Computed values

Q: What does DFT (r2SCAN) give for Br on O's site in α-quartz GeO2 (P3121) (remark: this charge state isn't settled)?
A: The closest bromine–germanium distance, charge state -1 is 2.22 angstrom and the displacement of Br from the lattice site in charge state -1 is 0.41 angstrom.

Q: What does DD-RSH-CAM give for Br on S's site in Ge4SeS3 (P-1) (an ordered alloy, on the 2i site with 3 Ge neighbours at a mean 2.44 Å)?
A: The closest bromine–germanium distance, charge state +1 is 2.67 angstrom, the displacement of Br from the lattice site in charge state +1 is 0.03 angstrom, the closest bromine–germanium distance, charge state -1 is 2.69 angstrom and the displacement of Br from the lattice site in charge state -1 is 0.37 angstrom.